DFT results

Q: What does r²SCAN+rVV10 give for orthorhombic CTe₂ (Pnma)?
A: The V/N is 34.0 Å³ per atom.

Q: What does PBEsol give for Ta5W3 (Im-3m) (remark: without LO-TO splitting)?
A: The highest Γ-point phonon frequency is 197 1/cm.

Task: estimate the r²SCAN+rVV10 result for hexagonal TaMo₃Se₈ (P6̄m2) (+1.6% biaxial strain parallel to (0001)).
Answer: theoretical Eg 0.00 eV

Task: estimate the rev-vdW-DF2 result for CrBi3Se6S2 (C2/m) (remark: doubtful: it relaxed to a cell whose proportions differ from the given one's by over 8%).
Answer: mean density of states in a window of roughly ±0.4 eV centred on EF 0.595 states/eV per atom, spin polarization ratio near the Fermi energy 12.96 % and maximum spin magnetic moment on a single atom 2.132 Bohr magnetons